Calculated properties

* low-density amorphous structure of InGaZnO₄ at 5.24 grams per cubic centimetre, In atom (bonded to 6 O; 3.85 Å from the defect) at an O vacancy holding two H (charge +2; as one H on metal and a hydroxyl; the missing O was bonded to 2 Ga and 1 Zn; nearest metals Ga at 1.8 Å, Zn at 2.0 Å, Ga at 2.7 Å, Zn at 3.1 Å and Zn at 3.6 Å): HSE06 on r²SCAN geometries (remark: such values missed their lab check, which had only other elements; a learned potential made the glass) ¹¹⁵In quadrupolar coupling constant C_Q 229 MHz